Formula; System; Method; Remark; Result
amorphous SiO2 with 4.1×10¹⁴ OH/cm²; reaction O-H* + Si(OEt)4 → O-Si(OEt)3* + EtOH (first ligand exchange), periodic surface cell, 1.45 nm²; transition-state theory on HSE06-D3(BJ)//r2SCAN+rVV10; "r2SCAN+rVV10 missed its lab check on barriers; one patch of a glass that a learned potential made"; "log10 k (s⁻¹) for barrier crossing from the adsorbed state, 100 °C -6.6; log10 k (s⁻¹) for barrier crossing from the adsorbed state, 200 °C -2.6; log10 k (s⁻¹) for barrier crossing from the adsorbed state, 300 °C 0.1; log10 k (s⁻¹) for barrier crossing from the adsorbed state, 400 °C 2.0"
a-InGaZnO4 model prepared by cooling at 270 K/ps; "O atom (bonded to 3 In and 1 Zn; 3.62 Å from the defect) at interstitial H (charge -1; as H on metal; nearest metals Ga at 1.8 Å, Zn at 1.8 Å, Zn at 2.0 Å, Ga at 2.7 Å and In at 3.5 Å)"; DFT-r2SCAN; "such values missed their lab check; a learned potential made the glass; usually not the lowest form at this charge"; "¹⁷O C_Q 2.01 MHz; EFG tensor asymmetry 0.65"